First-principles data

Q: What does DFT (LDA) give for monoclinic Ge5Si3Sn4 (space group Cm) (remark: doubtful: it includes the strain energy of another functional's geometry)?
A: The E_f is 0.08 eV per atom.

Task: estimate the PET-OMat-S (machine-learned potential) result for a Fe atom occupying a Ta lattice site in a sheet of S2Ta (sublattice concentration 1/12).
Answer: energy of substitution 1.82 eV

Q: What does DFT (LDA) give for a (0001)-oriented surface of trigonal Cu2HfP2 (space group P-3m1) (18.3 Å thick film)?
A: The density of states N(E) averaged over approximately EF ± 0.2 eV is 0.152 states/eV per atom.

Task: estimate the rigid-ion Morse (force field) result for rhombohedral ordered Mg0.5Zn0.5GeO3 (space group R3).
Answer: GH 89.70 GPa, isotropic Young's modulus in the Voigt–Reuss–Hill (VRH) scheme 232.4 GPa, second-order elastic constant C11 383.4 GPa, second-order elastic constant C12 147.9 GPa, second-order elastic constant C13 88.81 GPa and second-order elastic constant C33 309.1 GPa

Q: What does PBE+rVV10L give for Ni substituting for Ag (site 2 of 3) in Ag3Cu3Sn2 (space group Pm) (16.7% Ni)?
A: The density of states N(E) averaged over approximately EF ± 0.4 eV is 0.286 states/eV per atom.

Task: estimate the DFT (PBEsol) result for a (11-20)-oriented surface of CuPt-ordered Ga0.5Al0.5As (space group R3m) (14.0 Å thick film).
Answer: ionization energy 5.13 eV

Q: What does hybrid DFT (HSE06) give for neutral antisite I on the Te sublattice in trigonal BiITe (space group P3m1) (27-atom supercell) (remark: doubtful)?
A: The net spin magnetic moment per cell is 1 μ_B.

Task: estimate the DFT (PBE) result for a (0 1 0)-oriented surface of orthorhombic AgK2S4Ta (space group Fddd) (16.9 Å thick film).
Answer: ionization energy 5.05 eV

Q: What does DFT (PBE) give for Pd (space group Fm-3m) (remark: doubtful)?
A: The density of states N(E) averaged over approximately EF ± 0.4 eV is 1.671 states/eV per atom.

Q: What does SevenNet-0 (machine-learned potential) give for orthorhombic ordered GaAs0.2Sb0.8 (space group Imm2)?
A: The compression modulus is 43 GPa.

Task: estimate the HSEsol result for a sheet of 1T-SnSe2 (space group P-3m1) (1 layer).
Answer: ionization energy 6.54 eV

Task: estimate the DFT (PBE) result for cubic Co4Mo3Si4V (space group P-43m).
Answer: E_f -0.30 eV per atom

Task: estimate the WC result for a C atom occupying a N lattice site (site 3 of 3) in monoclinic ordered YSc0.5In1.5N3 (space group C2) (16.7% C doping) (remark: doubtful: the moment doesn't fit the electron count, so bands are partly filled on this k-mesh).
Answer: net spin magnetic moment per cell 0.886 μ_B and largest atomic spin magnetic moment 0.456 μ_B

Task: estimate the DFT (PBEsol) result for the (010) surface of AuGaO3 (space group Cc) (6.3 Å film).
Answer: calculated electronic band gap 1.53 eV

Q: What does DFT (PBEsol) give for an As atom occupying a Se lattice site (site 3 of 3) in a sheet of SSe3Sn3Te2 (16.7% As doping) (remark: doubtful: the k-mesh, or the interpolation on it, may be too coarse)?
A: The work function φ is 5.43 eV.

Q: What does DFT (PBEsol) give for a (11-20)-oriented surface of trigonal ordered In0.5Al0.5P0.5Sb0.5 (space group P3m1) (6.4 Å thick film)?
A: The ionization energy is 5.17 eV.

Task: estimate the DFT (PBE) result for orthorhombic ordered Zr1.5Ti0.5N (space group Amm2).
Answer: density of states N(E) averaged over approximately EF ± 0.4 eV 0.540 states/eV per atom

Task: estimate the r2SCAN+D3(BJ) result for a neutral Zr vacancy (site 1 of 2) in trigonal ordered Hf0.6Zr0.4S0.6Se1.4 (space group P3m1) (45-atom supercell).
Answer: mean radial shift ⟨Δr⟩ of the defect's first neighbours (negative if inward) -0.128 Å and largest host-atom relaxation distance 0.135 Å

Task: estimate the DFT (LDA) result for a Ge atom occupying a Ga lattice site in rhombohedral ordered Ga0.5Al1.5O3 (space group R3) (sublattice concentration 1/4).
Answer: energy of substitution 3.04 eV

Q: What does PET-OMat-S+D3(BJ) (machine-learned potential) give for the neutral Zr self-interstitial in t-O2Zr (Zr-rich limit, 24-atom supercell)?
A: The E_f is 3.18 eV.

Task: estimate the DFT (PBE) result for CdZnAlGa3O8 (space group Cm).
Answer: E_f -1.78 eV per atom

Q: What does PBE0@PBE give for a two-dimensional structure of monoclinic Ga3In3Se5Te (space group Cm) (2-layer stack)?
A: The calculated lowest direct band-gap energy E_dir is 2.480 eV.

Task: estimate the PET-OMat-S (machine-learned potential) result for orthorhombic CoFe2 (space group Cmmm).
Answer: average volume per atom 11.5 Å3/atom

Task: estimate the DFT (PBE) result for the (110) surface of vacancy-ordered double perovskite Cs2PbCl6 (space group Fm-3m) (7.7 Å film).
Answer: mean nearest-neighbour distance 2.796 Å, separation of the film's two opposite outermost atomic planes 7.164 Å and minimum distance between any two atoms 2.543 Å